Computed values

At the PW6B95-D3(BJ)//ωB97X-D3(BJ) level, an intermediate of the gas-phase ligand exchange NbI5 + Al(CH3)2Cl → NbClI4 + Al(CH3)2I (singlet, with both the old and the new bonds) (remark: not checked against measurements) shows an enthalpy change from the free reactants at 298 K of -90.2 kJ mol⁻¹.

According to r²SCAN-D4//ωB97X-D3(BJ), the reactant complex of the gas-phase abstraction CuI + SiCl3 → Cu + SiCl3I (spin doublet) (remark: not checked against measurements) has an enthalpy change from the free reactants at 298 K of -151.1 kJ mol⁻¹.

At the PBE0-D3(BJ)//ωB97X-D3(BJ) (ωB97X-V for some structures) level, the post-reactive complex for WH2(O)F2 + BH3 → WH3(O)F + BH2F (ligand exchange, gas phase) (multiplicity: singlet) (remark: not checked against measurements) shows an enthalpy change from the free reactants at 298 K of -129.0 kJ mol⁻¹.

According to PW6B95-D3(BJ)//ωB97X-D3(BJ), the product complex of the gas-phase ligand exchange SnCl2 + Al(N(CH3)2)3 → Sn(N(CH3)2)Cl + Al(N(CH3)2)2Cl (multiplicity: singlet) (remark: not checked against measurements) has an enthalpy change from the free reactants at 298 K of -212.1 kJ mol⁻¹.

According to PBE0-D3(BJ)//ωB97X-D3(BJ), an intermediate of the gas-phase ligand exchange Ir(EtCp)(CO)2 + AlCl3 → IrCl(CO)2 + Al(EtCp)Cl2 (singlet spin state, old bonds retained alongside the new) (remark: not checked against measurements) has an enthalpy change from the free reactants at 298 K of -26.8 kJ mol⁻¹.

According to PBE0-D3(BJ)//ωB97X-D3(BJ), the reactant complex of the gas-phase abstraction Rh(EtCp)(chd) + F → Rh(cyclo[C(CHCH3)CHCHCHCH])(chd) + HF (doublet; chd: 1,3-cyclohexadiene) (remark: not checked against measurements) has an enthalpy change from the free reactants at 298 K of -232.5 kJ mol⁻¹.

According to PBE0-D3(BJ)//ωB97X-D3(BJ), the initial complex formed between GeCl3OH and H2O in the gas phase before protolytic cleavage to GeCl2(OH)2 and HCl (multiplicity: singlet) (remark: not checked against measurements) has an enthalpy change from the free reactants at 298 K of -29.7 kJ mol⁻¹.

According to PBE0-D3(BJ)//ωB97X-D3(BJ), the reactant complex of the gas-phase protolysis PtF6 + HI → PtF5I + HF (triplet) (remark: not checked against measurements; strong spin-orbit coupling is left out) has an enthalpy change from the free reactants at 298 K of -102.1 kJ mol⁻¹.

According to ωB97M-V//ωB97X-D3(BJ), the reactant complex of the gas-phase ligand exchange W((CH3)3CN)2(N(CH3)2)2 + AlH3 → WH((CH3)3CN)2(N(CH3)2) + AlH2(N(CH3)2) (multiplicity: singlet) (remark: not checked against measurements) has an enthalpy change from the free reactants at 298 K of -142.1 kJ mol⁻¹.

At the ωB97M-V//ωB97X-D3(BJ) level, the post-reaction complex of the silylation HfF4 + Si2Cl6 → Hf(SiCl3)F3 + SiCl3F in the gas phase (multiplicity: singlet) (remark: not checked against measurements) shows an enthalpy change from the free reactants at 298 K of 26.6 kJ mol⁻¹.

According to ωB97M-V//ωB97X-D3(BJ), the reactant complex (RC) for IrCl(CO)3 + (CH3)2NNH2 → Ir(CH3N(CH3)NH)(CO)3 + HCl (protolysis, gas phase) (multiplicity: singlet) (remark: not checked against measurements) has an enthalpy change from the free reactants at 298 K of -37.8 kJ mol⁻¹.

At the PW6B95-D3(BJ)//ωB97X-D3(BJ) level, the product complex of the gas-phase ligand exchange Ir(Me-amd)(CO)2 + Al(CH3)3 → Ir(CH3)(CO)2 + Al(Me-amd)(CH3)2 (singlet; Me-amd: N,N'-dimethylacetamidinate) (remark: not checked against measurements) shows an enthalpy change from the free reactants at 298 K of -166.7 kJ mol⁻¹.

According to r²SCAN-D4//ωB97X-D3(BJ), the post-reactive complex for TiF4 + In(CH3)3 → Ti(CH3)F3 + In(CH3)2F (ligand exchange, gas phase) (multiplicity: singlet) (remark: not checked against measurements) has an enthalpy change from the free reactants at 298 K of -61.7 kJ mol⁻¹.

According to PW6B95-D3(BJ)//ωB97X-D3(BJ), an intermediate of the gas-phase ligand exchange Mo(CH2CHCH2)Cp(CO)2 + AlH(CH3)2 → MoHCp(CO)2 + Al(CH2CHCH2)(CH3)2 (singlet spin state, old bonds retained alongside the new) (remark: not checked against measurements) has an enthalpy change from the free reactants at 298 K of -39.6 kJ mol⁻¹.

At the PW6B95-D3(BJ)//ωB97X-D3(BJ) level, an intermediate of the gas-phase ligand exchange TaCl5 + Ga(CH3)3 → Ta(CH3)Cl4 + Ga(CH3)2Cl (singlet, with both the old and the new bonds) (remark: not checked against measurements) shows an enthalpy change from the free reactants at 298 K of -51.8 kJ mol⁻¹.

According to r²SCAN-D4//ωB97X-D3(BJ), the reactant complex of the gas-phase protolysis BBr2OH + H2O → BBr(OH)2 + HBr (singlet) (remark: not checked against measurements) has an enthalpy change from the free reactants at 298 K of -36.5 kJ mol⁻¹.

According to PW6B95-D3(BJ)//ωB97X-D3(BJ), the initial complex formed between Nb(OH)F4 and H2O in the gas phase before protolytic cleavage to Nb(OH)2F3 and HF (multiplicity: singlet) (remark: not checked against measurements) has an enthalpy change from the free reactants at 298 K of -70.8 kJ mol⁻¹.

According to ωB97M-V//ωB97X-D3(BJ), the reactant complex of the gas-phase protolysis Sc(acac)3 + CH3OH → Sc(CH3O)(acac)2 + Hacac (singlet; Hacac: acetylacetone (enol), acac: acetylacetonate) (remark: not checked against measurements) has an enthalpy change from the free reactants at 298 K of -37.1 kJ mol⁻¹.

According to ωB97M-V//ωB97X-D3(BJ), an intermediate species in the gas-phase formation of Hf(SiHClF)F3 from HfF4 and SiHCl via insertion (singlet spin state, old bonds retained alongside the new) (remark: not checked against measurements) has an enthalpy change from the free reactants at 298 K of -111.5 kJ mol⁻¹.

According to ωB97M-V//ωB97X-D3(BJ), the RC for the gas-phase protolysis WOCl4 + CH3C(O)OH → WO(CH3C(O)O)Cl3 + HCl (multiplicity: singlet) (remark: not checked against measurements) has an enthalpy change from the free reactants at 298 K of -81.1 kJ mol⁻¹.

At the ωB97M-V//ωB97X-D3(BJ) level, the product complex of the gas-phase ligand exchange Ru(Me-amd)2(CO)2 + SiH(CH3)3 → RuH(Me-amd)(CO)2 + Si(CH3)3(N(C(CH3)(NCH3))(CH3)) (singlet; Me-amd: N,N'-dimethylacetamidinate) (remark: not checked against measurements) shows an enthalpy change from the free reactants at 298 K of -72.0 kJ mol⁻¹.

According to PW6B95-D3(BJ)//ωB97X-D3(BJ), the product complex of the gas-phase ligand exchange Sn(N(CH3)2)4 + AlCl3 → Sn(N(CH3)2)3Cl + Al(N(CH3)2)Cl2 (singlet) (remark: not checked against measurements) has an enthalpy change from the free reactants at 298 K of -238.5 kJ mol⁻¹.

At the PBE0-D3(BJ)//ωB97X-D3(BJ) level, an intermediate local minimum on the gas-phase silylation path from IrCl(CO)3 + Si2Cl6 to Ir(SiCl3)(CO)3 + SiCl4 (singlet, Ir–Cl not yet broken, Ir–Si already formed, no other reacting bond present) (remark: not checked against measurements) shows an enthalpy change from the free reactants at 298 K of -109.6 kJ mol⁻¹.

At the PW6B95-D3(BJ)//ωB97X-D3(BJ) level, the product complex of the gas-phase abstraction WOF4 + SiCl3 → WOF3 + SiCl3F (doublet) (remark: not checked against measurements; strong spin-orbit coupling is left out) shows an enthalpy change from the free reactants at 298 K of -133.5 kJ mol⁻¹.

At the PW6B95-D3(BJ)//ωB97X-D3(BJ) level, the reactant complex of the gas-phase protolysis RuCl2(CO)3 + HI → RuClI(CO)3 + HCl (singlet) (remark: not checked against measurements) shows an enthalpy change from the free reactants at 298 K of -61.5 kJ mol⁻¹.

At the PBE0-D3(BJ)//ωB97X-D3(BJ) level, an intermediate of the gas-phase oxidative addition Rh(EtCp)(CO) + CH4 → RhH(EtCp)(CH3)(CO) (singlet spin state, old bonds retained alongside the new) (remark: not checked against measurements) shows an enthalpy change from the free reactants at 298 K of -48.2 kJ mol⁻¹.

At the r²SCAN-D4//ωB97X-D3(BJ) level, an intermediate of the gas-phase oxidative addition Cu(hfac) + SiH2Cl2 → Cu(SiH2Cl)(hfac)Cl (singlet, with both the old and the new bonds; hfac: hexafluoroacetylacetonate) (remark: not checked against measurements) shows an enthalpy change from the free reactants at 298 K of -84.5 kJ mol⁻¹.

At the PBE0-D3(BJ)//ωB97X-D3(BJ) level, the initial complex formed between AlH(CH3)Cl and HCl in the gas phase before protolytic cleavage to AlHCl2 and CH4 (multiplicity: singlet) (remark: not checked against measurements) shows an enthalpy change from the free reactants at 298 K of -29.8 kJ mol⁻¹.

At the PBE0-D3(BJ)//ωB97X-D3(BJ) level, the reactant complex of the gas-phase ligand exchange Mo(CH2CHCH2)4 + AlH3 → MoH(CH2CHCH2)3 + AlH2(CH2CHCH2) (singlet) (remark: not checked against measurements) shows an enthalpy change from the free reactants at 298 K of -43.7 kJ mol⁻¹.

According to PW6B95-D3(BJ)//ωB97X-D3(BJ), the initial complex formed between ReCl5 and H2O2 in the gas phase before protolytic cleavage to Re(OOH)Cl4 and HCl (spin triplet) (remark: not checked against measurements; strong spin-orbit coupling is left out) has an enthalpy change from the free reactants at 298 K of -49.8 kJ mol⁻¹.

At the ωB97M-V//ωB97X-D3(BJ) level, the post-reactive complex for Ru(CH3)F4 + Al(CH3)3 → Ru(CH3)2F3 + Al(CH3)2F (ligand exchange, gas phase) (multiplicity = 4) (remark: not checked against measurements) shows an enthalpy change from the free reactants at 298 K of -279.8 kJ mol⁻¹.

According to ωB97M-V//ωB97X-D3(BJ), the product complex of the gas-phase protolysis TaH2Cp2I + HI → TaHCp2I2 + H2 (multiplicity: singlet) (remark: not checked against measurements) has an enthalpy change from the free reactants at 298 K of -70.5 kJ mol⁻¹.